We ran MACE-MPA-0 (machine-learned potential) on Mg3Cd3Zn2O8 (Pmm2, orthorhombic) (-1.5% biaxial strain in the (001) plane) and found that its E_strained − E_unstrained is 3.796 meV per atom and its average in-plane normal stress (+ tensile, − compressive) is -3.630 GPa.

When In2GaSb3 (Pm, monoclinic) (+1.5% uniaxial strain along [001]) is calculated with PBE, the E_strained − E_unstrained is 1.590 meV per atom and the uniaxial stress (tension positive) is 1.016 GPa.

We ran PET-OMAD-S (machine-learned potential) on InTl2GaSe4 (P2/m, monoclinic) (+1% biaxial strain in the (001) plane) and found that its E_strained − E_unstrained is 1.318 meV per atom and its average in-plane normal stress (+ tensile, − compressive) is 0.832 GPa.

We ran r²SCAN+rVV10 on platinum disulfide (P-3m1, trigonal) (-1.5% uniaxial strain along [11-20]) (remark: doubtful: it relaxed to a cell whose proportions differ from the given one's by over 8%) and found that its E_strained − E_unstrained is 2.111 meV per atom and its uniaxial stress (tension positive) is -2.397 GPa.

We ran PET-OMat-S (machine-learned potential) on TaNb3P4 (C2, monoclinic) (-3% biaxial strain in the (001) plane) and found that its E_strained − E_unstrained is 42.91 meV per atom and its average in-plane normal stress (+ tensile, − compressive) is -14.98 GPa.

When CdAs (Pbca, orthorhombic) (-0.8% biaxial strain in the (001) plane) is calculated with PET-OMAD-S (machine-learned potential), the E_strained − E_unstrained is 0.895 meV per atom and the average in-plane normal stress (+ tensile, − compressive) is -0.776 GPa.

When Sn2SiGe3 (P3m1, trigonal) (+1.5% biaxial strain in the (0001) plane) is calculated with r2SCAN, the E_strained − E_unstrained is 4.968 meV per atom and the average in-plane normal stress (+ tensile, − compressive) is 2.131 GPa.

When CdSb-type zinc monoarsenide (+1.2% uniaxial strain along [010]) is calculated with PET-OMat-S (machine-learned potential), the E_strained − E_unstrained is 1.002 meV per atom and the uniaxial stress (tension positive) is 1.272 GPa.

When Ag3CuIn8 (C222, orthorhombic) (-1.6% uniaxial strain along [100]) is calculated with PET-OMat-S (machine-learned potential) (remark: doubtful: it relaxed to a cell whose proportions differ from the given one's by over 8%), the E_strained − E_unstrained is 0.503 meV per atom and the uniaxial stress (tension positive) is -0.376 GPa.

When a sheet of molybdenum diselenide (+3% biaxial strain in its plane) is calculated with PET-OMAD-S (machine-learned potential), the E_strained − E_unstrained is 22.96 meV per atom and the mean in-plane 2D stress (positive = tensile) is 3.780 N/m.

When Sn2GeC (P-4m2, tetragonal) (-1% biaxial strain in the (001) plane) is calculated with PET-OMat-S (machine-learned potential), the E_strained − E_unstrained is 1.090 meV per atom and the average in-plane normal stress (+ tensile, − compressive) is -0.793 GPa.

We ran PET-OMat-S (machine-learned potential) on TaW7 (P2/m) (-2.25% uniaxial strain along [001]) and found that its E_strained − E_unstrained is 8.968 meV per atom and its uniaxial stress (tension positive) is -7.879 GPa.

We ran MACE-MPA-0 (machine-learned potential) on willemite-II silicon nitride (+3% biaxial strain in the (111) plane, other dimensions held) and found that its E_strained − E_unstrained is 33.63 meV per atom and its average in-plane normal stress (+ tensile, − compressive) is 17.18 GPa.

When titanium dioxide (Fd-3m, cubic) (+2.4% biaxial strain in the (001) plane, other dimensions held) is calculated with PBEsol, the E_strained − E_unstrained is 15.70 meV per atom and the average in-plane normal stress (+ tensile, − compressive) is 4.375 GPa.

We ran r2SCAN on Ba3ZrHf2O9 (P4/mmm, tetragonal) (+1% biaxial strain in the (001) plane) and found that its E_strained − E_unstrained is 3.043 meV per atom and its average in-plane normal stress (+ tensile, − compressive) is 3.614 GPa.

When Ga3PAsSb (P3m1, trigonal) (-0.75% biaxial strain in the (0001) plane) is calculated with PET-OMat-S (machine-learned potential), the E_strained − E_unstrained is 1.108 meV per atom and the average in-plane normal stress (+ tensile, − compressive) is -0.981 GPa.